Calculated properties

Within PBEsol, rhombohedral Si5C3Ge2 [R3m, No. 160] (+3.38% shear, axes [0001] and [1-100]) is found to have a mean nearest-neighbour (NN) spacing of 1.990 angstrom, a shortest Ge–neighbor distance in the first coordination shell of 2.300 angstrom and a maximum distance from Ge to its first-shell neighbors of 2.404 angstrom.

Within PBE, orthorhombic ordered Hf0.5Zr0.25Ti0.25N [Pmm2, No. 25] (+2% equibiaxial strain in (001), other strain components zero) is found to have a mean nearest-neighbour (NN) spacing of 2.250 angstrom, a shortest N–neighbor distance in the first coordination shell of 2.209 angstrom and a maximum distance from N to its first-shell neighbors of 2.335 angstrom.

tetragonal MnPtNi6 [P4/mmm, No. 123] (cell parameters taken from MnCoNi6) was studied in PBEsol, where its mean nearest-neighbour (NN) spacing equals 2.435 angstrom and its mean Pt-site bond distance (CN = 12) equals 2.499 angstrom.

tetragonal LaPd2Ge2 [I4/mmm, No. 139] (cell parameters taken from LaNi2Ge2) was studied in PBEsol, where its mean nearest-neighbour (NN) spacing equals 2.545 angstrom and its mean Pd-site bond distance (CN = 4) equals 2.436 angstrom.

Within r2SCAN, Hf3Zr2O10 [I4/mmm] (+3% biaxial strain in the (001) plane, other dimensions held) is found to have a mean nearest-neighbour (NN) spacing of 2.230 angstrom, a shortest Hf–neighbor distance in the first coordination shell of 2.228 angstrom and a maximum distance from Hf to its first-shell neighbors of 2.229 angstrom.

Within PBE, tetragonal LuYAl2O6 [P4/mmm, No. 123] (cell parameters taken from LaYAl2O6) is found to have a mean nearest-neighbour (NN) spacing of 2.036 angstrom and a mean Lu-site bond distance (CN = 12) of 2.654 angstrom.

Within PBE+D3(BJ), Ta2WMoSe8 [P3m1] (+1.5% uniaxial strain along [11-20], other dimensions held) is found to have a mean nearest-neighbour (NN) spacing of 2.561 angstrom, a shortest Mo–neighbor distance in the first coordination shell of 2.539 angstrom and a maximum distance from Mo to its first-shell neighbors of 2.551 angstrom.

Within PBEsol, ZnGeN2 [P3m1] (on the lattice of ZnSnN2) is found to have a mean nearest-neighbour (NN) spacing of 1.951 angstrom and a mean Ge-site bond distance (CN = 4) of 2.022 angstrom.

Within PBEsol, HfTiO4 [C2/m] (+1.6% biaxial strain in the (001) plane, other dimensions held) is found to have a mean nearest-neighbour (NN) spacing of 1.978 angstrom, a shortest Ti–neighbor distance in the first coordination shell of 1.939 angstrom and a maximum distance from Ti to its first-shell neighbors of 2.011 angstrom.

trigonal GeSSe [P3m1, No. 156] (cell parameters taken from SnSSe) was studied in PBE+D3(BJ), where its mean nearest-neighbour (NN) spacing equals 2.569 angstrom and its mean Ge-site bond distance (CN = 6) equals 2.580 angstrom.

Within LDA, hexagonal Ti (titanium) [P6/mmm, No. 191] (+1.6% equibiaxial strain in (11-20), other strain components zero) is found to have a mean nearest-neighbour (NN) spacing of 2.656 angstrom, a shortest Ti–neighbor distance in the first coordination shell of 2.577 angstrom and a maximum distance from Ti to its first-shell neighbors of 2.963 angstrom.

Within r²SCAN+D3(BJ), Ti2P3I3 [Pm] (on the lattice of Hf2P3I3) is found to have a mean nearest-neighbour (NN) spacing of 2.537 angstrom and a mean first-shell distance at the Ti site of 2.469 angstrom.

hexagonal TaInSe2 [P-6m2, No. 187] (cell parameters taken from TaInS2) was studied in PBE, where its mean nearest-neighbour (NN) spacing equals 2.614 angstrom and its mean Se-site bond distance (CN = 3) equals 2.557 angstrom.

Within PBE+D3(BJ), trigonal Zr3S2Se4 [P-3m1, No. 164] (cell parameters taken from Pt3S2Se4) is found to have a mean nearest-neighbour (NN) spacing of 2.535 angstrom and a mean Zr-site bond distance (CN = 6) of 2.552 angstrom.

Within PBEsol, Ga3SbN4 [Amm2] (on the lattice of Ga3AlN4) is found to have a mean nearest-neighbour (NN) spacing of 1.902 angstrom and a mean Sb-site bond distance (CN = 4) of 2.102 angstrom.

Within PBE, orthorhombic Bi2SiO5 (bismuth metasilicate) [Cmc21, No. 36] (+2.4% shear, axes [001] and [100]) is found to have a mean nearest-neighbour (NN) spacing of 1.917 angstrom, a shortest O–neighbor distance in the first coordination shell of 1.622 angstrom and a maximum distance from O to its first-shell neighbors of 2.322 angstrom.

Within PBE, monoclinic TaMoO4 [P21/c, No. 14] (+2.25% shear, axes [001] and [010]) is found to have a mean nearest-neighbour (NN) spacing of 2.028 angstrom, a shortest Mo–neighbor distance in the first coordination shell of 2.084 angstrom and a maximum distance from Mo to its first-shell neighbors of 2.162 angstrom.

Within LDA, SrCdO2 [R-3m] (on the lattice of SrCaO2) is found to have a mean nearest-neighbour (NN) spacing of 2.429 angstrom and a mean Cd-site bond distance (CN = 6) of 2.407 angstrom.

Within PBEsol, rhombohedral LiPd4CuAl2 [R-3m, No. 166] (cell parameters taken from LiPd4AgAl2) is found to have a mean nearest-neighbour (NN) spacing of 2.624 angstrom and a mean Cu-site bond distance (CN = 14) of 2.806 angstrom.

Within PBE, a sheet of CuMgO2 is found to have a mean nearest-neighbour (NN) spacing of 2.038 angstrom, a thickness d from the bottommost to the topmost atom of 6.867 angstrom, a unit cell dimension a of 2.882 angstrom and a mean Cu-site bond distance (CN = 4) of 2.038 angstrom.

rhombohedral GaScAl2O6 [R3, No. 146] (+1.6% equibiaxial strain in (11-20), other strain components zero) was studied in PBE, where its mean nearest-neighbour (NN) spacing equals 1.942 angstrom, its shortest O–neighbor distance in the first coordination shell equals 1.902 angstrom and its maximum distance from O to its first-shell neighbors equals 2.225 angstrom.

orthorhombic ordered Hf0.25Zr0.25Ti0.5O2 [C222, No. 21] (+2% [010] uniaxial strain, lateral dimensions fixed) was studied in PBEsol, where its mean nearest-neighbour (NN) spacing equals 1.991 angstrom, its shortest O–neighbor distance in the first coordination shell equals 1.982 angstrom and its maximum distance from O to its first-shell neighbors equals 2.179 angstrom.

rhombohedral ordered Cd0.25Zn0.75O [R3m, No. 160] (+1.5% equibiaxial strain in (0001), other strain components zero) was studied in PBEsol, where its mean nearest-neighbour (NN) spacing equals 2.001 angstrom, its shortest O–neighbor distance in the first coordination shell equals 1.955 angstrom and its maximum distance from O to its first-shell neighbors equals 2.218 angstrom.

Within PBEsol, Sr2InTaO6 [I4/m] (on the lattice of Sr2GaTaO6) is found to have a mean nearest-neighbour (NN) spacing of 2.058 angstrom and a mean In-site bond distance (CN = 6) of 2.072 angstrom.